DFT results

gas-phase ligand exchange between ZrCl₄ and BBr₃ to form ZrBrCl₃ and BBr₂Cl by ωB97X-D3(BJ) => Zr–Cl bond distance (reacting bond, first reactant) 2.31 Å, Zr-Cl Mayer BO (reacting bond, reactant 1) 1.12, Hirshfeld charge of Zr in the first reactant 0.63 e, d(B–Br) of the reacting bond in the second reactant 1.89 Å, Mayer bond index for the B-Br bond that reacts in the second reactant 1.38, q_Hirshfeld(B) in reactant 2 0.09 e
prereaction complex for the ligand exchange ZrHCl₃(g) + BH₃(g) → ZrH₂Cl₂(g) + BH₂Cl(g), multiplicity = 1 by ωB97X-D3(BJ) => length of the Zr–Cl bond that is cleaved in the reaction 2.32 Å, Zr-Cl MBO (bond broken on reaction) 1.14, length of the B–H bond that is cleaved in the reaction 1.25 Å, B-H MBO (bond broken on reaction) 0.70, distance between the Zr and H atoms that become bonded in the reaction 2.11 Å, MBO(Zr–H) for the bond formed during the reaction 0.26